Simulation summary

At the DFT-LDA level, Ba2RuNbO6 (P4/mmm) (+3% biaxial strain in the (110) plane, other dimensions held) shows an electronic DOS in a window of about ±0.2 eV centered on the Fermi energy of 0.390 states/eV per atom, a DOS spin polarization near E_F of -7.91 %, a largest on-site spin moment of 0.599 μ_B, a total energy per atom referenced to zero strain of 29.39 meV atom⁻¹ and an average in-plane stress (tensile positive) of 11.84 GPa.

At the SevenNet-l3i5 (machine-learned potential) level, trigonal MoHfN2 (#164) ((11-20) in-plane biaxial strain of +0.8%) shows a V/N of 11.3 Å³ per atom.

According to DFT (PBE), orthorhombic TiSO5 (#62) (remark: doubtful) has a CBM effective mass of 1.11 m0.

At the WC level, orthorhombic PdPt3Si2 (#38) ((010) in-plane biaxial strain of -2%) shows a theoretical E_g of 0.00 eV.

According to DFT (PBE), trigonal Zn2HgMgS4 (#156) has a CBM effective mass of 0.15 m0.

At the DFT (PBE) level, monoclinic Mo3Ti3Hf2N8 (#6) (under uniaxial strain of +0.5% in the [001] direction) shows a V/N of 10.5 Å³ per atom.

At the DFT (PBE) level, hexagonal Pt6GeSi2 (#189) shows an a of 6.673 Å, a length of lattice vector c of 3.561 Å, a crystallographic density D_x of 15.71 g/cm³ and a mean nearest-neighbor separation of 2.447 Å.

At the r2SCAN meta-GGA level, tetragonal GaInAs2 (#115) (same cell size and shape as InGaSb2) shows a bulk modulus B_0 of 17 GPa.

According to HSE06 hybrid DFT, h-tungsten trioxide (#191) has a theoretical E_g of 1.68 eV. When WO3 (hexagonal, P6/mmm) is measured, the optical gap is 3.17 eV (nanostructure, hydrothermal nanosheet film grown with 20% ethanol, UV-Vis Tauc plot).

According to DFT (PBEsol), monoclinic LaAu3GeAl (#10) has an electronic DOS in a window of about ±0.2 eV centered on the Fermi energy of 0.396 states/eV per atom.

At the r2SCAN meta-GGA level, In4Sb3P (P-43m) shows a lowest zone-center optical phonon frequency (negative if imaginary) of 47.09 cm-1.

According to PET-OMat-S (machine-learned potential), γ''-iron mononitride (+1.6% [110] uniaxial strain, lateral dimensions fixed) (remark: without LO-TO splitting) has a highest-frequency Γ mode without LO–TO splitting of 596 cm-1.

According to DFT (PBEsol), orthorhombic Al2ScLaO6 (#44) ((010) in-plane biaxial strain of +3%) has an a of 5.450 Å, a unit-cell edge length b of 7.238 Å, a length of lattice vector c of 5.372 Å, a crystallographic density D_x of 5.231 g/cm³, a mean nearest-neighbor separation of 1.973 Å and a shortest Sc–neighbor distance in the first coordination shell of 2.157 Å.

At the Stillinger-Weber (force field) level, monoclinic Hg3Cd3S4Se2 (#8) (under uniaxial strain of -1.6% in the [100] direction) shows a total energy per atom referenced to zero strain of 1.655 meV atom⁻¹ and a longitudinal stress in uniaxial tension (+) or compression (−) of -1.269 GPa.

According to DFT (PBE), trigonal ZnCd3Te4 (#156) has a V/N of 34.6 Å³ per atom.

At the DFT (PBEsol) level, ilmenite-type NiMnO3 shows a V/N of 9.0 Å³ per atom.

According to DFT (PBE), zinc-blende InP (F-43m) has a theoretical minimum direct band gap of 0.474 eV. When it is measured, the band gap is 1.34 eV (298 K).

According to DFT (PBE), trigonal Al3P2As (#156) has a hole conductivity effective mass (directional harmonic mean) of 0.309 m0, a modulus of rigidity (Hill average) of 44.60 GPa, an isotropic Young's modulus in the Voigt–Reuss–Hill (VRH) scheme of 112.2 GPa, an elastic tensor component C11 of 145.1 GPa and an elastic tensor component C12 of 47.88 GPa.

At the WC level, Au2In (P63/mmc) shows an electronic DOS in a window of about ±0.2 eV centered on the Fermi energy of 0.244 states/eV per atom.

At the MACE-MPA-0 (machine-learned potential) level, trigonal ZnCd2MgS4 (#156) (20% unlike-species pairs, P3m1 ordering) shows an energy measured from that of the P3m1 ordering with an unlike-pair fraction of 40% of -1.079 meV atom⁻¹.

At the DFT (PBEsol) level, orthorhombic CoFe2Mn (#71) shows an electronic DOS in a window of about ±0.2 eV centered on the Fermi energy of 0.999 states/eV per atom, an average electron speed at the Fermi level of 2.831 10⁵ m/s, a DOS spin polarization near E_F of 27.64 %, a largest on-site spin moment of 2.093 μ_B, a direction-averaged ω_p of 5.075 eV and a mean ρ_0 × λ over crystal directions of 7.355 10⁻¹⁶ Ω m².

According to RPBE, cubic BiAgLi2 (#221) has a theoretical E_g of 0.00 eV.

At the SevenNet-0 (machine-learned potential) level, tetragonal NbGeSb (#129) (+3% [110] uniaxial strain, lateral dimensions fixed) shows a total energy per atom referenced to zero strain of 11.94 meV atom⁻¹ and a longitudinal stress in uniaxial tension (+) or compression (−) of 6.270 GPa.

At the RPBE level, cubic FeCo3 (#221) shows a theoretical E_g of 0.00 eV.